1. Zr2Mn3Ga intermetallic [P63/mmc]: r2SCAN meta-GGA volume 17.0 Å³/atom
2. In2B3 (indium boride) [C2/m]: r2SCAN meta-GGA volume 15.5 Å³/atom